(101) surface of α-cristobalite SiO2 with a single-silanol density of 4.9 nm⁻², C atom (bonded to H and 2 C; one of 4 alike) of intact adsorbed ScCp3, coverage 0.61 × 10¹⁴ cm⁻² | r2SCAN ΔSCF on r2SCAN+rVV10 geometries (remark: not checked against measurements; partly dissociated, with a bond stretched by over 18%) | initial-state part of the C 1s shift (relative to C bonded to H, 2 C and Sc in gaseous ScCp3) -0.54 eV